Computed values

Si0.5Ge0.5(100)-(2×1), with one H on each dimer atom versus amorphous SiO2 with 4.1 OH per nm², initial uptake of tricarbonyl(trimethylenemethane)ruthenium after the inhibitor (dimethylamino)trimethylsilane (100 Pa; a layer with a one-molecule gap in each cell wherever it stays), precursor gas at 10 Pa by transition-state theory on ωB97M-V//r²SCAN+rVV10 (no better than guessing on published processes) (remark: r2SCAN+rVV10 missed its lab check on sticking probabilities; first steps on ideal surfaces, not a film's selectivity; one patch of a glass that a learned potential made; the reference surface relaxed to a lower form; the slab has a lower form; this approach missed its lab check on selectivity; uptake on H-terminated SiGe is rough; uptake on SiO2 is rough) => log10 of the uptake rate on H-terminated SiGe over that on SiO2 (150 °C) -2.9, log10 of the uptake rate on H-terminated SiGe over that on SiO2 (250 °C) -1.2